{"compound": "Fe1 Mn1 Ni1 Pt1", "space_group": "P4mm, No. 99", "system": "-2.4% biaxial strain parallel to (110)", "method": "PBEsol", "remark": "doubtful", "energy relative to the unstrained structure [meV/atom]": 13.53}
{"compound": "Ti3HfCN3", "space_group": "R3m", "system": "+2% biaxial strain in the (0001) plane", "method": "PET-OMat-S (machine-learned potential)", "energy relative to the unstrained structure [meV/atom]": 12.77, "avg. in-plane stress (+ = tension) [GPa]": 9.731}
{"compound": "HfCoGe2Si2", "space_group": "R3m", "system": "-3% biaxial strain in the (11-20) plane", "method": "PET-MAD-S 1.6 (machine-learned potential)", "energy relative to the unstrained structure [meV/atom]": 24.70, "avg. in-plane stress (+ = tension) [GPa]": -8.444}
{"compound": "Mn2Fe3Co3", "space_group": "Pmm2", "system": "+2.4% uniaxial strain along [100]", "method": "MEAM (force field)", "energy relative to the unstrained structure [meV/atom]": 2.875, "uniaxial stress (+ tensile, − compressive) [GPa]": 2.772}
{"compound": "Al1 In5 N6", "space_group": "R3, No. 146", "system": "ε_biax = -3.6% in the (0001) plane, all other strains zero", "method": "GFN1-xTB (tight binding)", "energy relative to the unstrained structure [meV/atom]": 26.39, "avg. in-plane stress (+ = tension) [GPa]": -7.719}
{"compound": "ordered Zn0.5Cd0.5Sn2O3", "space_group": "Cm, No. 8", "system": "ε_biax = +1.5% in the (010) plane, all other strains zero", "method": "PBE", "energy relative to the unstrained structure [meV/atom]": 2.240, "avg. in-plane stress (+ = tension) [GPa]": 1.410}
{"compound": "Bi1 Fe2 O6 Ti1", "space_group": "R3, No. 146", "system": "+2% biaxial strain parallel to (0001)", "method": "CHGNet 0.3.0 (machine-learned potential)", "energy relative to the unstrained structure [meV/atom]": 6.084, "avg. in-plane stress (+ = tension) [GPa]": 4.012}
{"compound": "ordered Ga0.75Al0.25P0.5As0.5", "space_group": "Pm, No. 6", "system": "+0.8% biaxial strain parallel to (001)", "method": "LDA", "energy relative to the unstrained structure [meV/atom]": 1.444, "avg. in-plane stress (+ = tension) [GPa]": 1.376}